First-principles data

DFT (PBEsol) predicts that orthorhombic TiB in #62 (biaxially strained by +2% in the (001) plane, cell otherwise fixed) has a density of states within about 0.2 eV of the Fermi level of 0.515 states/eV per atom, an energy relative to the unstrained cell of 12.85 meV/atom and a mean in-plane stress, positive in tension of 10.73 GPa.
DFT (PBE) gives CsCl-type GaCo (+0.8% strain applied along the [111] axis) (remark: without LO-TO splitting) a highest zone-center phonon frequency of 232 cm-1.
DFT (PBEsol) gives cubic SnAg<sub>3</sub> in #221 a density of states within about 0.2 eV of the Fermi level of 0.296 states/eV per atom and a mean Fermi velocity of 11.75 10⁵ m/s.
DFT (LDA) predicts that In2SeS in P-6m2 has a volume of 26.4 Å³/atom.
DFT (PBEsol) predicts that SnC in P63mc (+3% uniaxial strain along [1-100]) has a volume of 16.1 Å³/atom.
SevenNet-0 (machine-learned potential) gives orthorhombic PtRuSr in #74 a bulk modulus of 133 GPa.
PET-OMat-S (machine-learned potential) gives cubic Au<sub>4</sub>NBr in #215 a formation energy of 0.49 eV/atom.
DFT (r2SCAN) gives monoclinic NbTi<sub>3</sub>Hf<sub>2</sub>N<sub>6</sub> in #12 a formation energy of -1.84 eV/atom.
HSE06@PBE gives trigonal InSbNP in #156 a calculated band gap of 0.76 eV.
LAK predicts that tetragonal Pd<sub>3</sub>Co<sub>3</sub>Fe<sub>2</sub> in #99 has a density of states within about 0.2 eV of the Fermi level of 0.565 states/eV per atom, a spin polarisation near the Fermi level of -51.01 % and a largest spin moment on one atom of 3.355 μB.
PET-OMat-S (machine-learned potential) predicts that rhombohedral Sn<sub>2</sub>CuAuNi<sub>4</sub> in #166 has a formation energy of -0.12 eV/atom.
PET-OMat-S (machine-learned potential) predicts that ZrTi2N3 in I4/mmm has a volume of 10.6 Å³/atom.